PBE+D3(BJ) run on SiO2 (P6222) (remark: doubtful: it includes the strain energy of another functional's geometry) finished: relative energy E_rel (reference: P6422 structure) = 0.02 meV atom⁻¹